LAK on r2SCAN geometries run on amorphous gallium-zinc oxide (1:1 Ga:Zn), Zn atom (bonded to 4 O at 1.92 to 2.14 Å), defect-free, quenched sample 4 (remark: such values missed their lab check; a learned potential made the glass) finished: ⁶⁷Zn NQCC (C_Q) = 31.6 MHz
DFT (r2SCAN) run on amorphous In-Zn oxide (In:Zn = 1:3), Zn atom (bonded to 3 O; to 4 O without the defect; 2.48 Å from the defect) at an O vacancy (charge 0; the missing O was bonded to 1 In and 3 Zn; nearest metals In at 1.7 Å, Zn at 1.8 Å, Zn at 2.1 Å, Zn at 2.5 Å and In at 3.3 Å) (remark: such values missed their lab check; a learned potential made the glass; it may ionize in a larger cell) finished: ⁶⁷Zn NQCC (C_Q) = 54.3 MHz, asymmetry parameter η of the electric field gradient tensor = 0.08
LAK on r2SCAN geometries run on amorphous gallium-zinc oxide (2:1 Ga:Zn), Zn atom (bonded to 4 O at 1.89 to 1.99 Å), defect-free, quenched sample 4 (remark: such values missed their lab check; a learned potential made the glass) finished: ⁶⁷Zn NQCC (C_Q) = 19.2 MHz
LAK on r2SCAN geometries run on amorphous indium-zinc oxide (1:5 In:Zn), Zn atom (bonded to 4 O; 3.79 Å from the defect) at interstitial H (charge +1; as a hydroxyl; nearest metals Zn at 2.3 Å, Zn at 2.4 Å, In at 2.5 Å, In at 2.7 Å and Zn at 2.9 Å) (remark: such values missed their lab check; a learned potential made the glass) finished: ⁶⁷Zn NQCC (C_Q) = 34.2 MHz
LAK on r2SCAN geometries run on amorphous indium-zinc oxide (2:1 In:Zn), Zn atom (bonded to 4 O; 3.05 Å from the defect) at an O vacancy (charge 0; the missing O was bonded to 3 In; nearest metals In at 1.9 Å, In at 2.0 Å, In at 2.5 Å, Zn at 3.0 Å and Zn at 3.1 Å) (remark: such values missed their lab check; a learned potential made the glass) finished: ⁶⁷Zn NQCC (C_Q) = -18.0 MHz
r2SCAN with semicore states run on amorphous indium-zinc oxide (1:2 In:Zn), Zn atom (bonded to 4 O at 1.93 to 2.00 Å), defect-free, quenched sample 3 (remark: such values missed their lab check; a learned potential made the glass) finished: ⁶⁷Zn NQCC (C_Q) = 17.3 MHz
LAK on r2SCAN geometries run on amorphous Ga-Zn oxide (Ga:Zn = 1:5), Zn atom (neighbours O at 1.91, 1.95 and 1.99 Å; H at 1.78 Å; nearest metal Zn at 2.88 Å; 1.78 Å from the defect) at an O vacancy holding one H (charge +1; as H on metal; the missing O was bonded to 4 Zn; nearest metals Zn at 1.6 Å, Zn at 2.0 Å, Zn at 2.1 Å, Zn at 2.9 Å and Zn at 3.5 Å) (remark: such values missed their lab check; a learned potential made the glass) finished: ⁶⁷Zn NQCC (C_Q) = -16.0 MHz, asymmetry parameter η of the electric field gradient tensor = 0.82
LAK on r2SCAN geometries run on InGaZnO4 (amorphous), Zn atom (bonded to 5 O; 3.39 Å from the defect) at an O vacancy (charge +2; the missing O was bonded to 4 Zn; nearest metals Zn at 2.3 Å, Zn at 2.4 Å, Zn at 2.4 Å, Zn at 3.3 Å and Zn at 3.4 Å) (remark: such values missed their lab check; a learned potential made the glass; the sign means little, as η is near 1) finished: ⁶⁷Zn NQCC (C_Q) = -13.9 MHz
HSE06 on r2SCAN geometries run on amorphous In-Ga-Zn oxide (In:Ga:Zn = 5:1:6), Zn atom (bonded to 4 O; 2.83 Å from the defect) at an O vacancy (charge 0; the missing O was bonded to 1 In and 2 Zn; nearest metals In at 1.3 Å, Zn at 1.7 Å, Zn at 2.7 Å, Zn at 2.8 Å and Zn at 3.2 Å) (remark: such values missed their lab check; a learned potential made the glass; includes a lasting rearrangement of the glass) finished: ⁶⁷Zn NQCC (C_Q) = 24.3 MHz
LAK on r2SCAN geometries run on amorphous gallium-zinc oxide (1:2 Ga:Zn), Zn atom (bonded to 4 O; 3.37 Å from the defect) at an O vacancy (charge 0; the missing O was bonded to 4 Zn; nearest metals Zn at 1.4 Å, Zn at 1.4 Å, Zn at 1.7 Å, Zn at 3.1 Å and Zn at 3.4 Å) (remark: such values missed their lab check; a learned potential made the glass) finished: ⁶⁷Zn NQCC (C_Q) = 22.3 MHz
LAK on r2SCAN geometries run on amorphous oxide with a metal composition of In:Ga:Zn = 1:1:4, Zn atom (bonded to 4 O; 3.21 Å from the defect) at interstitial H (charge -1; as a hydroxyl; nearest metals Zn at 2.3 Å, Zn at 2.5 Å, Zn at 2.5 Å, Zn at 2.6 Å and Zn at 2.9 Å) (remark: such values missed their lab check; a learned potential made the glass; metals trap two of the electrons, and in HSE06 such forms are almost never as stable as charge +1; includes a lasting rearrangement of the glass) finished: ⁶⁷Zn NQCC (C_Q) = 11.3 MHz
HSE06 on r2SCAN geometries run on amorphous oxide with a metal composition of In:Ga:Zn = 2:1:2, Zn atom (bonded to 4 O; 2.53 Å from the defect) at two interstitial H from a split H2 (charge 0; as one H on metal and a hydroxyl; the metals nearest to either H are In at 1.9 Å, Zn at 2.4 Å, Zn at 2.4 Å, Zn at 2.5 Å and Zn at 2.5 Å) (remark: such values missed their lab check; a learned potential made the glass) finished: ⁶⁷Zn NQCC (C_Q) = 21.5 MHz